At the PBEsol level, tetragonal MgBa2Te2I2 (I4/mmm, No. 139) shows a volume of 38.5 A^3/atom.